First-principles data

Within r2SCAN+rVV10 shifted to the HSE06 gap, C11H10O2 [P-1] is found to have an energy at which direct absorption first reaches 1 per micrometre of 3.74 eV, a computed absorption edge offset above Eg of 0.11 eV, an energy at which direct absorption first reaches 10 per micrometre of 3.94 eV, a direct contribution to the absorption coefficient at 589 nm of 0.00 per μm and an ideal PCE at 0.5 μm absorber thickness (direct transitions only) of 0.4 %.
Rb3In(OH)6 [R-3c] was studied in r²SCAN, where its EFG tensor eigenvalue Vzz for Rb equals 6.04 ×10²¹ V/m², its electric field gradient asymmetry η at the rubidium nucleus equals 0.36, its absolute value of eQV_zz/h at the rubidium nucleus equals 19.5 MHz, its Rb NQR frequency ν_NQR (highest line) equals 9.96 MHz, its EFG tensor eigenvalue Vzz for In equals -2.41 ×10²¹ V/m² and its electric field gradient asymmetry η at the indium nucleus equals 0.00.
Within r²SCAN, Rb2LiInF6 [Fm-3m] is found to have a me* (DOS) of 0.68 m0, an effective density of states in the conduction band at 300 K of 1.4e+19 cm^-3, an E_CB2 − E_CB1 of 3.67 eV, a hole eff. mass of 8.5 m0, a DOS effective mass m*_DOS (holes) of 29 m0 and an effective density of states for holes at T = 300 K of 3.9e+21 cm^-3.
ScMg2Ge [P4/mmm] was studied in r²SCAN, where its avg. Bader vol. (Sc) equals 13.8 Å^3, its avg. Bader vol. (Mg) equals 10.1 Å^3 and its avg. Bader vol. (Ge) equals 38.7 Å^3.